Formula & Symmetry & Case & Method & Remark & Activation barrier E_a for dissociative adsorption of H2S(g) calculated with the r2SCAN functional [eV] \\
\hline
TmNiIn4 & Cmcm & (112) surface & r²SCAN & on (112), with the saddle 0.67 eV below the gas & 0.00 \\
PdGa & P213 & (210) surface & r²SCAN & on (210), with the saddle 0.03 eV below the gas & 0.00 \\
hexagonal LaNi3In2 & P-62m, no. 189 & (10-10) slab & the study of a molecule's splitting in DFT (r2SCAN, on a path from the gas that only a learned potential relaxed) & on (10−10) & 0.00 \\
monoclinic Pd5B2 & C2/c, no. 15 & (100) slab & r²SCAN & on (100), with the saddle 0.71 eV below the gas & 0.00 \\